DFT results

At the HSE level, a zirconium dopant on a titanium site in PdTiSi [#189] (substituted fraction x = 1/9) shows a density of electronic states g(E) within roughly 0.4 eV on either side of the Fermi level of 0.399 states/eV per atom.
According to LDA, the neutral potassium vacancy in Ta₃BaK₂O₉ [#164] (30-atom supercell) has a density of electronic states g(E) within roughly 0.4 eV on either side of the Fermi level of 0.119 states/eV per atom.
At the HSE level, neutral platinum on the magnesium site in PtZr₂Mg [#99] (32-atom supercell) shows a density of electronic states g(E) within roughly 0.4 eV on either side of the Fermi level of 0.427 states/eV per atom.
According to GGA-PBEsol, Ni₃CoFe₆ [#99] has a density of electronic states g(E) within roughly 0.4 eV on either side of the Fermi level of 1.109 states/eV per atom, a spin polarization P close to the Fermi level of -5.73 %, a modulus of rigidity (Hill average) of 68.97 GPa, a VRH Young's modulus of 185.6 GPa, an elastic stiffness constant C11 of 380.3 GPa and an elastic stiffness constant C12 of 50.10 GPa.
According to r²SCAN+D3(BJ), the neutral hafnium vacancy in ZrHfN₂ [#59] (32-atom supercell) has a density of electronic states g(E) within roughly 0.4 eV on either side of the Fermi level of 0.260 states/eV per atom.
According to SCAN+rVV10, Co substituting for Fe in Nb2V3Fe [R-3m] (1 in 4) has a density of electronic states g(E) within roughly 0.4 eV on either side of the Fermi level of 1.022 states/eV per atom.
At the HSE level, a palladium dopant on an iridium site in Ir₂RuSi₂ [#164] (substituted fraction x = 1/12) shows a density of electronic states g(E) within roughly 0.4 eV on either side of the Fermi level of 0.313 states/eV per atom.
At the HSE level, Ti2Ir13Rh [P42/mcm] (middle pair) shows a density of electronic states g(E) within roughly 0.4 eV on either side of the Fermi level of 0.538 states/eV per atom.
At the rev-vdW-DF2 level, neutral tin on the sulfur site in SnTaSSe₃ [#156] (24-atom supercell) shows a density of electronic states g(E) within roughly 0.4 eV on either side of the Fermi level of 0.406 states/eV per atom.
According to GGA-PBEsol, In substituting for Mn in MnFe3Se4 [P-42m] (1 in 4) has a density of electronic states g(E) within roughly 0.4 eV on either side of the Fermi level of 0.917 states/eV per atom, a spin polarization P close to the Fermi level of -26.06 %, a net μ_spin per cell of 3.384 μ_B and a maximum atom-resolved spin moment of 2.557 μ_B.
At the r²SCAN+D3(BJ)-ATM level, Ti substituting for Zr (15-fold site) in MgZr3N [Cmcm] (1 in 18) shows a density of electronic states g(E) within roughly 0.4 eV on either side of the Fermi level of 0.609 states/eV per atom.
According to HSE, VTaGe [#62] has a density of electronic states g(E) within roughly 0.4 eV on either side of the Fermi level of 0.296 states/eV per atom, a modulus of rigidity (Hill average) of 114.8 GPa, a VRH Young's modulus of 291.8 GPa and a νH of 0.271.
At the rev-vdW-DF2 level, a germanium dopant on a silicon site (5-fold site) in CuPt₄La₂Si₃ [#21] (substituted fraction x = 1/9) shows a density of electronic states g(E) within roughly 0.4 eV on either side of the Fermi level of 0.513 states/eV per atom.
At the r²SCAN level, a silicon dopant on a germanium site in rock-salt ThGe (substituted fraction x = 1/16) shows a density of electronic states g(E) within roughly 0.4 eV on either side of the Fermi level of 0.317 states/eV per atom.
According to HSEsol, NiAs-type AlP has a density of electronic states g(E) within roughly 0.4 eV on either side of the Fermi level of 0.117 states/eV per atom.
According to HSE, Ag₈Si [#12] (remark: doubtful) has a density of electronic states g(E) within roughly 0.4 eV on either side of the Fermi level of 0.224 states/eV per atom.